Relaxed structures from a DFT study of interstitial H near the interface of HfO2 on GaAs(110)

They can include metastable forms and reference structures, such as a clean host or a free molecule. Learned potentials proposed many of the starting structures, and made any amorphous part.

A periodic cell (As48Ga48H5Hf39O78, net moment 1 μB), relaxed in r2SCAN:
218
Lattice="11.3358 0 0 0 12.0234 0 -0.0142 0.5917 27.5038" pbc="T T T"
As 7.179 0.278 0.029
Ga 8.51 2.401 0.149
As 6.953 4.44 0.241
As 1.278 0.143 0.309
Ga 2.914 2.054 0.442
As 1.47 4.058 0.528
Ga 8.716 10.472 0.525
Ga 2.691 10.19 0.605
Ga 8.454 6.292 0.722
As 1.336 8.094 0.748
As 7.323 8.442 0.7
Ga 2.724 6.065 0.849
Ga 5.958 0.237 2.211
As 4.383 2.137 2.41
As 9.896 2.185 2.363
Ga 5.736 4.197 2.407
As 4.348 10.315 2.4
Ga 0.081 0.254 2.454
Ga 0.03 4.098 2.501
As 4.409 6.25 2.545
As 9.984 6.155 2.585
Ga 5.725 8.317 2.556
As 10.014 10.277 2.578
Ga 11.284 8.214 2.73
As 7.139 0.197 4.392
Ga 2.971 2.195 4.44
Ga 8.592 2.174 4.423
As 1.52 4.193 4.444
As 7.136 4.162 4.438
Ga 2.918 10.271 4.435
As 1.495 0.238 4.462
Ga 2.915 6.216 4.517
Ga 8.516 6.178 4.533
As 7.156 8.23 4.528
Ga 8.555 10.25 4.534
As 1.517 8.235 4.572
Ga 5.73 0.19 6.394
As 9.981 2.209 6.441
Ga 0.078 4.201 6.43
Ga 0.067 0.216 6.481
As 4.318 2.188 6.479
Ga 5.724 4.19 6.453
As 4.328 6.207 6.517
As 9.979 6.2 6.491
Ga 0.06 8.212 6.547
Ga 5.723 8.226 6.506
As 4.3 10.222 6.459
As 9.998 10.223 6.514
Ga 8.549 2.199 8.423
As 1.501 4.206 8.412
As 7.151 12.201 8.391
As 1.453 0.194 8.512
Ga 2.883 2.181 8.477
As 7.123 4.195 8.467
Ga 2.907 6.208 8.523
Ga 8.544 6.2 8.481
As 1.483 8.196 8.532
As 7.138 8.218 8.5
Ga 2.872 10.223 8.465
Ga 8.581 10.206 8.517
As 10.006 2.213 10.391
Ga 0.092 4.209 10.384
Ga 5.655 4.189 10.45
Ga 5.703 12.2 10.358
As 4.269 2.164 10.492
As 9.959 6.18 10.474
Ga 0.078 8.15 10.542
Ga 5.678 8.241 10.473
As 4.233 10.223 10.485
As 10.024 10.17 10.526
As 4.29 6.219 10.553
Ga 0.05 12.215 10.552
As 7.297 12.192 12.23
Ga 8.511 2.286 12.29
As 1.546 4.175 12.344
As 7.048 4.2 12.448
Ga 8.405 6.218 12.373
As 7.047 8.234 12.475
Ga 8.585 10.126 12.502
Ga 2.757 10.2 12.495
Ga 2.927 2.135 12.584
As 1.467 8.113 12.586
As 1.395 12.226 12.639
Ga 2.989 6.15 12.678
Ga 5.669 12.105 13.932
As 10.049 2.334 14.231
Ga 0.003 4.504 14.151
As 9.675 6.231 14.43
Ga 11.173 8.195 14.419
As 4.165 10.223 14.412
Ga 5.694 4.165 14.517
Ga 5.673 8.253 14.527
As 4.346 2.069 14.57
Ga 11.136 12.198 14.591
As 9.787 10.184 14.684
As 4.323 6.191 14.776
H 9.007 2.367 15.335
O 1.195 5.085 15.399
O 6.473 11.683 15.596
H 6.611 8.494 15.752
O 7.008 4.126 15.953
O 0.392 8.034 16.326
O 0.064 0.677 16.479
Hf 4.355 11.923 16.609
Hf 8.312 5.607 16.741
Hf 1.54 6.27 16.824
O 8.648 7.87 17.222
O 9.044 3.817 17.306
Hf 10.221 9.052 17.341
O 3.045 1.183 17.435
O 6.505 6.294 17.438
Hf 7.226 11.61 17.377
O 5.817 1.182 17.48
O 2.709 10.735 17.464
O 8.483 1.314 17.619
Hf 10.348 2.298 17.559
Hf 6.88 2.859 17.604
O 3.209 7.5 17.622
O 2.85 4.929 17.711
O 5.047 3.786 17.823
O 5.352 10.5 17.774
O 8.977 10.66 17.801
O 0.18 5.536 18.003
Hf 4.603 5.942 17.997
Hf 1.271 12.165 18.022
O 1.036 2.47 18.151
Hf 3.169 3.021 18.352
Hf 3.69 9.296 18.471
O 0.048 10.392 18.698
O 8.676 5.928 18.768
Hf 7.393 7.559 18.929
O 10.767 0.924 19.068
O 10.595 7.912 19.07
O 5.24 7.772 19.233
O 7.254 11.78 19.477
O 7.091 3.199 19.641
O 10.382 3.479 19.648
Hf 10.525 5.894 19.63
Hf 9.324 11.658 19.612
O 1.912 0.67 19.924
O 2.143 9.053 19.879
O 7.686 9.277 19.854
O 4.301 2.132 20.003
O 2.207 3.751 20.022
O 4.874 5.226 19.982
O 4.164 10.438 20.203
Hf 0.669 2.394 20.348
Hf 0.144 9.105 20.388
Hf 6.274 10.466 20.636
O 7.21 6.842 20.836
O 8.915 1.238 20.937
Hf 8.731 3.397 20.879
Hf 5.464 3.445 20.967
O 0.63 6.364 21.042
Hf 3.524 0.479 21.114
O 10.115 10.546 21.095
O 9.399 5.277 21.249
Hf 5.207 6.793 21.264
O 3.238 7.035 21.514
Hf 2.2 5.117 21.586
O 5.464 12.135 21.562
O 9.983 7.991 21.738
Hf 3.081 9.143 21.758
O 0.135 1.159 21.946
O 5.245 8.839 21.852
O 0.886 3.576 22.091
O 7.163 4.367 22.072
O 4.032 4.242 22.26
O 1.105 8.878 22.255
O 7.519 10.834 22.323
O 2.963 1.741 22.545
O 3.061 11.041 22.539
Hf 8.174 6.284 22.556
O 5.856 2.331 22.711
Hf 9.641 0.932 22.846
O 9.259 2.978 22.776
Hf 9.184 9.585 22.771
Hf 0.134 7.215 23.111
O 5.748 6.548 23.193
O 7.726 8.265 23.343
O 1.621 5.788 23.411
Hf 6.237 12.294 23.38
Hf 1.148 2.089 23.531
O 9.932 6.037 23.735
O 9.997 11.177 23.82
Hf 7.535 3.216 23.938
Hf 5.794 8.632 23.9
O 7.882 1.153 23.999
Hf 4.178 3.037 24.008
O 3.511 8.877 23.975
O 10.255 8.62 24.218
O 5.545 10.606 24.27
O 7.656 5.416 24.444
O 4.584 0.942 24.511
O 10.811 1.48 24.53
Hf 3.478 11.307 24.544
O 1.754 12.355 24.619
O 2.246 3.275 24.712
O 3.927 5.026 24.81
O 5.87 3.567 24.999
O 0.909 7.301 25.196
O -0.013 4.408 25.308
Hf 5.726 5.712 25.252
Hf 1.998 5.32 25.353
O 0.965 9.908 25.356
Hf 11.3 11.685 25.403
Hf 9.448 5.228 25.54
O 8.732 3.368 25.558
O 5.689 7.668 25.579
Hf 2.553 8.564 25.721
H 0.007 3.63 25.884
Hf 10.74 8.635 26.129
O 3.444 10.331 26.339
O 3.159 6.789 26.433
O 9.622 6.981 26.631
O 10.031 10.485 26.626
H 3.85 2.654 26.687
H 6.413 8.961 27.005

A periodic cell (As48Ga48H5Hf39O78, net moment 1 μB), relaxed in r2SCAN:
218
Lattice="11.3358 0 0 0 12.0234 0 -0.0142 0.5917 27.5038" pbc="T T T"
As 7.048 0.105 0.001
Ga 8.22 2.252 0.094
As 6.913 4.364 0.289
As 1.355 4.054 0.449
As 1.447 0.141 0.486
Ga 2.942 2.156 0.48
Ga 8.709 10.378 0.464
Ga 8.512 6.158 0.633
Ga 2.717 10.076 0.589
As 1.294 8.065 0.726
As 7.349 8.315 0.674
Ga 2.656 6.039 0.802
Ga 5.875 0.181 2.209
As 9.838 2.179 2.199
Ga 5.708 4.191 2.436
As 4.344 10.232 2.401
Ga 0.042 0.248 2.481
As 4.36 2.133 2.469
Ga 11.331 4.09 2.47
As 4.343 6.208 2.515
Ga 5.734 8.228 2.529
As 9.986 10.263 2.542
As 9.97 6.143 2.565
Ga 11.271 8.207 2.71
Ga 8.542 2.16 4.313
As 7.105 0.172 4.362
As 1.483 4.158 4.423
As 7.116 4.158 4.443
Ga 2.889 10.235 4.424
As 1.466 0.215 4.48
Ga 2.94 2.172 4.472
Ga 2.878 6.189 4.497
Ga 8.509 6.162 4.521
As 7.139 8.2 4.518
Ga 8.53 10.228 4.505
As 1.485 8.209 4.566
Ga 5.712 0.177 6.384
As 9.948 2.184 6.354
Ga 0.049 4.176 6.413
As 4.278 10.21 6.445
Ga 0.039 0.194 6.489
As 4.3 2.174 6.494
Ga 5.707 4.177 6.459
As 4.3 6.189 6.496
As 9.964 6.184 6.483
Ga 0.039 8.198 6.545
Ga 5.698 8.208 6.492
As 9.968 10.204 6.497
Ga 8.531 2.187 8.367
As 1.478 4.191 8.397
As 7.133 12.188 8.378
As 1.431 0.184 8.515
Ga 2.865 2.17 8.488
As 7.109 4.185 8.464
Ga 2.887 6.195 8.509
Ga 8.529 6.191 8.474
As 1.467 8.188 8.526
As 7.114 8.206 8.489
Ga 2.855 10.216 8.461
Ga 8.561 10.191 8.508
As 9.989 2.206 10.346
Ga 0.077 4.202 10.378
Ga 5.691 12.195 10.354
As 4.257 2.159 10.497
Ga 5.644 4.182 10.452
As 4.276 6.211 10.536
As 9.946 6.177 10.466
Ga 0.067 8.147 10.542
Ga 5.663 8.237 10.47
As 4.218 10.221 10.481
As 10.009 10.164 10.518
Ga 0.034 12.211 10.56
As 7.287 12.19 12.222
Ga 8.506 2.282 12.262
As 1.533 4.174 12.341
As 7.041 4.197 12.446
Ga 8.396 6.217 12.37
As 7.037 8.234 12.47
Ga 8.578 10.127 12.504
Ga 2.747 10.211 12.502
Ga 2.917 2.135 12.592
As 1.465 8.117 12.58
Ga 2.98 6.148 12.665
As 1.377 12.234 12.651
Ga 5.672 12.108 13.941
As 10.026 2.338 14.212
Ga -0.005 4.5 14.156
As 9.676 6.241 14.42
Ga 11.181 8.198 14.422
As 4.161 10.23 14.418
Ga 5.695 4.167 14.526
Ga 5.658 8.252 14.522
As 4.345 2.071 14.576
Ga 11.129 12.225 14.63
As 9.796 10.193 14.683
As 4.308 6.189 14.764
H 8.973 2.392 15.3
O 1.176 5.067 15.421
O 6.485 11.686 15.6
H 6.604 8.486 15.741
O 7.019 4.135 15.954
O 0.402 8.027 16.32
O 0.075 0.721 16.513
Hf 4.363 11.935 16.623
Hf 8.322 5.626 16.738
Hf 1.554 6.263 16.832
O 8.656 7.902 17.214
O 9.055 3.83 17.31
Hf 10.234 9.073 17.331
O 6.52 6.31 17.431
Hf 7.227 11.624 17.388
O 3.073 1.197 17.468
O 5.844 1.205 17.47
O 2.723 10.757 17.48
Hf 10.382 2.342 17.639
Hf 6.915 2.877 17.615
O 3.223 7.501 17.633
O 8.521 1.322 17.683
O 2.875 4.93 17.72
O 5.081 3.793 17.845
O 5.365 10.522 17.786
O 8.971 10.666 17.811
O 0.208 5.534 18.032
Hf 4.626 5.954 18.009
Hf 1.288 12.199 18.058
O 1.073 2.476 18.196
Hf 3.202 3.028 18.381
Hf 3.692 9.305 18.484
O 8.704 5.963 18.746
O 0.053 10.433 18.682
Hf 7.41 7.584 18.929
O 10.803 0.946 19.126
O 10.631 7.946 19.05
O 5.267 7.775 19.231
O 7.245 11.804 19.493
Hf 10.537 5.939 19.638
Hf 9.322 11.702 19.599
O 7.14 3.231 19.65
O 10.411 3.475 19.668
O 2.142 9.077 19.866
O 7.689 9.288 19.885
O 1.923 0.679 19.983
O 4.331 2.141 20.043
O 4.902 5.237 19.981
O 2.247 3.748 20.051
O 4.183 10.386 20.228
Hf 0.708 2.415 20.431
Hf 0.153 9.164 20.376
Hf 6.267 10.489 20.646
O 7.238 6.829 20.824
Hf 8.764 3.402 20.916
O 8.923 1.264 20.953
Hf 5.516 3.456 20.967
O 0.663 6.387 21.034
O 10.121 10.616 21.097
Hf 3.479 0.584 21.244
O 9.398 5.291 21.224
Hf 5.248 6.803 21.264
O 3.276 7.072 21.444
Hf 2.26 5.165 21.55
O 5.412 12.11 21.621
O 10.037 8.042 21.674
Hf 3.114 9.168 21.751
O 5.283 8.832 21.875
O 0.159 1.274 22.071
O 0.882 3.695 22.109
O 7.201 4.341 22.109
O 4.093 4.278 22.243
O 1.13 8.92 22.237
O 7.512 10.849 22.34
O 2.883 1.856 22.6
Hf 8.167 6.262 22.575
O 3.037 11.064 22.595
O 5.915 2.318 22.712
Hf 9.18 9.571 22.741
Hf 9.656 0.894 22.846
O 9.301 2.992 22.837
Hf 0.194 7.239 23.052
O 5.857 6.504 23.182
O 7.732 8.262 23.337
O 1.77 5.877 23.371
Hf 6.241 12.266 23.415
O 9.984 6.047 23.61
Hf 0.94 2.414 23.742
O 9.976 11.145 23.814
Hf 5.79 8.655 23.917
O 3.529 8.782 23.929
O 7.896 1.135 24.039
Hf 4.215 3.051 23.966
Hf 7.582 3.177 23.997
O 10.26 8.592 24.168
O 5.514 10.603 24.311
O 4.578 0.97 24.512
O 7.801 5.323 24.475
O 10.689 1.464 24.563
Hf 3.37 11.429 24.58
O 1.681 12.47 24.733
O 2.417 3.219 24.844
O 4 5.052 24.786
O 0.176 4.226 24.906
O 5.912 3.537 25.018
Hf 5.815 5.688 25.198
O 0.893 7.265 25.153
Hf 2.028 5.26 25.287
Hf 9.8 5.08 25.369
O 0.944 9.879 25.375
Hf 11.211 11.689 25.416
O 5.701 7.626 25.57
Hf 2.54 8.543 25.65
O 8.803 3.361 25.774
Hf 10.733 8.557 26.075
O 3.424 10.313 26.308
O 3.116 6.784 26.424
O 9.746 6.759 26.57
O 9.933 10.341 26.575
H 3.946 2.713 26.803
H 6.419 8.868 26.993
H 10.894 0.669 27.054

A periodic cell (As48Ga48H5Hf39O78, charge -1), relaxed in r2SCAN:
218
Lattice="11.3358 0 0 0 12.0234 0 -0.0142 0.5917 27.5038" pbc="T T T"
As 7.215 0.269 0.046
As 1.232 0.115 0.324
As 6.85 4.328 0.328
Ga 2.857 2.035 0.46
Ga 8.447 2.384 0.538
As 1.394 4.04 0.456
Ga 8.708 10.394 0.497
Ga 8.472 6.134 0.564
Ga 2.65 10.159 0.577
As 1.297 8.071 0.714
As 7.346 8.338 0.66
Ga 2.672 6.029 0.807
Ga 5.906 0.219 2.196
As 4.316 2.114 2.447
Ga 5.633 4.196 2.437
As 4.336 10.271 2.367
Ga 0.053 0.185 2.466
As 9.896 2.145 2.531
Ga 0.005 4.089 2.456
As 9.936 6.116 2.523
As 4.334 6.249 2.542
Ga 5.726 8.27 2.513
As 9.979 10.222 2.576
Ga 11.257 8.163 2.695
As 7.095 0.162 4.393
As 7.083 4.144 4.448
As 1.49 4.169 4.423
Ga 2.904 10.234 4.411
As 1.469 0.197 4.476
Ga 8.523 2.149 4.508
Ga 2.931 2.163 4.464
Ga 8.491 6.143 4.491
Ga 2.874 6.2 4.516
As 7.127 8.194 4.512
Ga 8.52 10.217 4.525
As 1.478 8.211 4.558
Ga 5.697 0.161 6.396
Ga 0.056 4.182 6.411
Ga 0.042 0.179 6.489
As 4.291 2.164 6.495
As 9.962 2.183 6.475
Ga 5.696 4.171 6.464
As 4.297 6.186 6.515
As 9.952 6.178 6.464
Ga 0.033 8.192 6.533
Ga 5.701 8.197 6.492
As 4.273 10.191 6.451
As 9.962 10.197 6.512
Ga 8.528 2.179 8.443
As 1.478 4.187 8.402
As 7.128 12.18 8.391
Ga 2.862 2.162 8.485
As 7.104 4.177 8.471
Ga 2.885 6.19 8.519
Ga 8.529 6.181 8.463
As 1.458 8.177 8.524
As 7.117 8.197 8.49
Ga 2.852 10.2 8.46
Ga 8.558 10.186 8.518
As 1.433 12.195 8.519
As 9.994 2.197 10.4
Ga 0.079 4.195 10.381
Ga 5.686 12.185 10.358
As 4.254 2.151 10.496
Ga 5.642 4.176 10.451
As 4.275 6.205 10.544
As 9.945 6.167 10.46
Ga 0.064 8.137 10.538
Ga 5.667 8.226 10.468
As 4.218 10.207 10.48
As 10.009 10.156 10.524
Ga 0.039 12.198 10.563
As 7.284 12.182 12.226
Ga 8.502 2.273 12.298
As 1.537 4.165 12.34
As 7.04 4.191 12.444
Ga 8.399 6.209 12.365
As 7.041 8.226 12.467
Ga 8.58 10.121 12.506
Ga 2.749 10.194 12.497
Ga 2.922 2.126 12.59
As 1.462 8.105 12.576
Ga 2.982 6.14 12.668
As 1.385 12.22 12.65
Ga 5.668 12.097 13.939
As 10.039 2.328 14.229
Ga -0.001 4.494 14.152
As 9.679 6.231 14.413
Ga 11.179 8.19 14.416
As 4.16 10.215 14.412
Ga 5.696 4.163 14.516
Ga 5.664 8.244 14.518
As 4.345 2.065 14.573
Ga 11.138 12.206 14.624
As 9.797 10.182 14.677
As 4.313 6.184 14.76
H 9.008 2.373 15.339
O 1.189 5.07 15.404
O 6.489 11.664 15.586
H 6.608 8.48 15.737
O 7.027 4.127 15.929
O 0.403 8.026 16.309
O 0.084 0.695 16.501
Hf 4.359 11.912 16.618
Hf 8.329 5.618 16.738
Hf 1.552 6.261 16.824
O 8.663 7.876 17.208
O 9.055 3.813 17.301
Hf 10.234 9.059 17.334
O 6.526 6.294 17.413
Hf 7.228 11.605 17.378
O 3.066 1.176 17.451
O 5.838 1.184 17.45
O 2.725 10.737 17.475
Hf 10.383 2.32 17.62
Hf 6.908 2.856 17.574
O 3.22 7.488 17.617
O 8.516 1.307 17.651
O 2.873 4.925 17.7
O 5.073 3.776 17.818
O 5.364 10.504 17.77
O 8.978 10.656 17.786
O 0.197 5.533 18.01
Hf 4.629 5.947 17.987
Hf 1.288 12.173 18.054
O 1.074 2.462 18.177
Hf 3.183 3.018 18.351
Hf 3.699 9.282 18.482
O 8.699 5.939 18.745
O 0.055 10.415 18.676
Hf 7.405 7.564 18.935
O 10.625 7.936 19.049
O 10.802 0.929 19.104
O 5.276 7.766 19.209
O 7.242 11.779 19.474
O 7.129 3.201 19.598
O 10.433 3.465 19.636
Hf 10.544 5.938 19.633
Hf 9.324 11.678 19.592
O 4.926 5.242 19.939
O 2.144 9.059 19.854
O 7.711 9.283 19.852
O 1.917 0.661 19.977
O 4.312 2.119 19.99
O 2.25 3.749 20.033
O 4.197 10.344 20.218
Hf 0.72 2.408 20.431
Hf 0.16 9.142 20.387
Hf 6.274 10.455 20.636
Hf 8.771 3.403 20.832
O 7.248 6.848 20.836
O 8.926 1.242 20.911
Hf 5.491 3.448 20.886
O 0.665 6.394 21.02
O 10.134 10.607 21.088
Hf 3.478 0.577 21.233
O 9.4 5.286 21.2
Hf 5.265 6.76 21.293
O 3.29 7.058 21.425
Hf 2.245 5.17 21.55
O 5.411 12.079 21.59
O 10.035 8.045 21.674
Hf 3.119 9.142 21.743
O 5.294 8.799 21.879
O 7.179 4.364 22.01
O 0.152 1.284 22.071
O 0.877 3.699 22.093
O 4.107 4.311 22.203
O 1.139 8.907 22.227
O 7.52 10.837 22.318
O 2.874 1.879 22.545
O 5.863 2.309 22.612
Hf 8.207 6.27 22.602
O 3.042 11.052 22.566
O 9.29 2.985 22.729
Hf 9.189 9.574 22.739
Hf 9.643 0.902 22.827
Hf 0.168 7.22 23.088
O 5.865 6.487 23.203
O 7.743 8.261 23.345
O 1.782 5.891 23.377
Hf 6.232 12.25 23.386
O 9.98 6.063 23.599
Hf 0.916 2.429 23.749
Hf 7.503 3.224 23.783
O 9.994 11.155 23.794
Hf 4.204 3.045 23.92
Hf 5.795 8.622 23.931
O 3.535 8.798 23.941
O 7.87 1.171 23.952
O 10.268 8.625 24.171
O 5.536 10.586 24.303
O 4.565 0.949 24.45
O 7.781 5.267 24.479
O 10.675 1.452 24.589
Hf 3.373 11.387 24.558
O 1.696 12.464 24.663
O 2.427 3.196 24.828
O 0.196 4.199 24.844
O 4.003 5.024 24.79
O 5.915 3.491 24.956
H 8.834 3.235 25.134
Hf 5.818 5.642 25.24
O 0.875 7.28 25.175
Hf 2.019 5.232 25.289
O 0.971 9.901 25.309
Hf 11.273 11.661 25.387
Hf 9.774 4.897 25.478
O 5.714 7.591 25.58
Hf 2.536 8.538 25.666
Hf 10.701 8.538 26.084
O 3.416 10.319 26.313
O 3.114 6.771 26.414
O 9.64 6.837 26.501
O 10.01 10.421 26.602
H 3.893 2.56 26.808
H 6.4 8.958 26.992
O 9.711 3.928 27.115

A periodic cell (As48Ga48H5Hf39O78, charge +1), relaxed in HSE06:
218
Lattice="11.3358 0 0 0 12.0234 0 -0.0142 0.5917 27.5038" pbc="T T T"
As 7.051 0.099 0.048
As 1.24 0.112 0.312
As 6.967 4.341 0.274
Ga 2.834 2.046 0.442
As 1.325 4.037 0.44
Ga 8.169 2.195 0.504
Ga 8.702 10.354 0.515
Ga 2.658 10.162 0.579
Ga 8.535 6.164 0.654
As 1.293 8.083 0.725
As 7.339 8.3 0.663
Ga 2.63 6.028 0.802
Ga 5.827 0.159 2.253
As 9.871 2.162 2.336
Ga 0.049 0.186 2.437
As 4.302 2.109 2.422
Ga 5.675 4.158 2.422
As 4.3 10.223 2.389
Ga 0.004 4.111 2.483
As 4.332 6.193 2.499
Ga 5.704 8.229 2.519
As 9.966 6.139 2.588
As 9.964 10.234 2.582
Ga 11.271 8.195 2.723
As 7.08 0.158 4.384
Ga 8.508 2.147 4.404
As 1.479 4.146 4.434
As 7.082 4.143 4.438
Ga 2.878 10.226 4.434
As 1.449 0.201 4.456
Ga 2.93 2.154 4.463
Ga 2.877 6.173 4.503
Ga 8.476 6.15 4.53
As 7.106 8.188 4.513
Ga 8.501 10.21 4.537
As 1.485 8.194 4.572
Ga 5.689 0.165 6.406
As 9.942 2.176 6.395
Ga 0.035 4.174 6.423
Ga 0.027 0.178 6.48
As 4.279 2.161 6.493
Ga 5.684 4.165 6.468
As 4.286 6.178 6.505
As 9.941 6.174 6.484
Ga 0.024 8.183 6.547
Ga 5.679 8.198 6.501
As 4.26 10.199 6.455
As 9.954 10.19 6.508
Ga 8.515 2.179 8.399
As 1.464 4.185 8.404
As 7.122 12.179 8.388
Ga 2.846 2.161 8.491
As 7.094 4.176 8.469
Ga 2.87 6.188 8.519
Ga 8.511 6.183 8.481
As 1.451 8.178 8.527
As 7.101 8.199 8.492
Ga 2.837 10.207 8.468
Ga 8.549 10.183 8.523
As 1.413 12.199 8.511
As 9.98 2.204 10.366
Ga 0.064 4.2 10.387
Ga 5.676 12.188 10.358
As 4.242 2.152 10.499
Ga 5.628 4.176 10.456
As 4.264 6.208 10.542
As 9.933 6.171 10.47
Ga 0.054 8.139 10.544
Ga 5.649 8.234 10.473
As 4.203 10.216 10.486
As 10 10.157 10.526
Ga 0.021 12.206 10.561
As 7.284 12.184 12.216
Ga 8.489 2.282 12.274
As 1.526 4.171 12.347
Ga 8.383 6.217 12.372
As 7.026 4.198 12.452
As 7.023 8.231 12.475
Ga 8.568 10.119 12.508
Ga 2.736 10.208 12.505
Ga 2.906 2.131 12.594
As 1.457 8.114 12.578
Ga 2.97 6.145 12.667
As 1.368 12.231 12.65
Ga 5.672 12.101 13.931
As 10.018 2.342 14.218
Ga 11.327 4.501 14.163
As 9.674 6.246 14.415
Ga 11.18 8.204 14.419
As 4.152 10.235 14.421
Ga 5.686 4.167 14.532
Ga 5.646 8.257 14.528
As 4.346 2.063 14.569
Ga 11.128 12.232 14.625
As 9.796 10.198 14.683
As 4.296 6.191 14.771
H 8.979 2.389 15.32
O 1.145 5.052 15.454
O 6.466 11.691 15.604
H 6.597 8.483 15.752
O 7.013 4.141 15.965
O 0.403 8.037 16.319
O 0.079 0.743 16.515
Hf 4.36 11.956 16.611
Hf 8.324 5.623 16.736
Hf 1.567 6.28 16.82
O 8.661 7.897 17.213
O 9.05 3.826 17.316
Hf 10.229 9.077 17.321
O 6.532 6.314 17.442
Hf 7.214 11.617 17.384
O 3.075 1.22 17.468
O 5.854 1.206 17.47
O 2.724 10.785 17.487
Hf 10.385 2.341 17.622
Hf 6.916 2.877 17.613
O 3.237 7.518 17.635
O 8.535 1.315 17.702
O 2.89 4.945 17.707
O 5.359 10.533 17.78
O 8.959 10.658 17.804
O 5.089 3.799 17.874
Hf 4.631 5.969 17.997
O 0.25 5.588 18.07
Hf 1.298 12.23 18.058
O 1.079 2.49 18.204
Hf 3.194 3.052 18.374
Hf 3.695 9.326 18.474
O 8.72 5.967 18.747
O 0.03 10.467 18.686
Hf 7.423 7.582 18.92
O 10.818 0.978 19.129
O 10.626 7.98 19.066
O 5.274 7.768 19.239
O 7.258 11.799 19.491
O 7.143 3.237 19.649
Hf 10.55 5.974 19.647
Hf 9.336 11.721 19.562
O 10.429 3.502 19.672
O 2.142 9.11 19.87
O 7.671 9.283 19.884
O 1.923 0.699 19.995
O 4.32 2.155 20.042
O 4.89 5.256 19.986
O 2.244 3.774 20.053
O 4.205 10.375 20.225
Hf 0.716 2.436 20.428
Hf 0.152 9.207 20.373
Hf 6.28 10.497 20.644
O 7.242 6.836 20.827
O 8.932 1.279 20.94
Hf 8.778 3.424 20.881
Hf 5.501 3.481 20.93
O 0.665 6.401 21.064
O 10.108 10.65 21.093
Hf 3.484 0.606 21.245
O 9.396 5.315 21.234
Hf 5.252 6.826 21.249
O 3.284 7.088 21.465
Hf 2.262 5.179 21.567
O 5.415 12.118 21.618
O 10.057 8.086 21.684
Hf 3.121 9.184 21.742
O 5.283 8.84 21.893
O 0.155 1.303 22.099
O 0.898 3.706 22.121
O 7.198 4.351 22.081
O 1.137 8.954 22.234
O 4.098 4.286 22.25
O 7.521 10.866 22.351
O 2.882 1.878 22.599
Hf 8.161 6.284 22.567
O 3.052 11.078 22.574
O 5.911 2.333 22.692
Hf 9.193 9.601 22.745
Hf 9.647 0.912 22.815
O 9.3 2.997 22.807
Hf 0.213 7.29 23.053
O 5.892 6.505 23.18
O 7.742 8.281 23.337
O 1.77 5.91 23.389
Hf 6.245 12.268 23.405
O 9.977 6.117 23.617
Hf 0.945 2.425 23.737
O 10.025 11.185 23.798
Hf 7.524 3.195 23.875
Hf 5.799 8.66 23.92
O 7.897 1.165 24.005
Hf 4.203 3.048 23.962
O 3.529 8.847 23.958
O 10.259 8.639 24.186
O 5.531 10.612 24.319
O 4.58 0.964 24.485
O 7.826 5.273 24.481
O 10.666 1.506 24.648
Hf 3.394 11.401 24.561
O 1.685 12.463 24.657
O 2.402 3.246 24.83
O 4.003 5.048 24.801
O 0.152 4.265 24.907
O 5.921 3.54 24.994
Hf 5.816 5.679 25.183
O 0.88 7.306 25.167
Hf 9.808 5.166 25.34
Hf 2.025 5.277 25.293
O 0.957 9.904 25.346
H 9.624 2.554 25.436
Hf 11.284 11.679 25.398
O 8.953 3.255 25.646
O 5.703 7.612 25.562
Hf 2.548 8.557 25.683
Hf 10.736 8.601 26.089
O 3.41 10.336 26.316
O 3.103 6.782 26.422
O 9.739 6.816 26.565
O 10.004 10.451 26.606
H 3.871 2.615 26.78
H 6.439 8.839 26.962
